Compound; Space group; Theory; Result; measured
Tb₅SbTe₅; C2/m; anisotropic Eliashberg theory in r²SCAN; r2SCAN superconducting critical temperature from the anisotropic Eliashberg equations 0.0 K; -
Hg₂BeTe₃; Cmc2₁; Boltzmann equation in r²SCAN; "wave-like tunneling fraction of the lattice thermal conductivity at 300 K from the Boltzmann transport equation with r2SCAN 11.02 %; max-to-min anisotropy ratio of the phonon thermal conductivity at 300 K from r²SCAN BTE calculations 1.30; lattice thermal conductivity along the least conductive direction at 300 K (r2SCAN) 0.638 W/m-K; average phonon broadening relative to mode frequency at 300 K from the BTE with the r2SCAN functional 4.69 %; orientation-averaged phonon thermal conductivity at 300 K from r²SCAN Boltzmann transport calculations 0.73 W/m-K"; -
A-type Pr2O3; P-3m1; r²SCAN+rVV10; enthalpy of formation -3.64 eV atom⁻¹; formation enthalpy = -1833 kJ/mol, or -3.8 eV/atom (trigonal)
CuPdO₂; Pmna; r2SCAN meta-GGA; "ρ_calc 7.25 g/cm³; signed distance to the hull of all other phases (positive above) -33 meV per atom; cohesive energy Ec 4.13 eV atom⁻¹"; -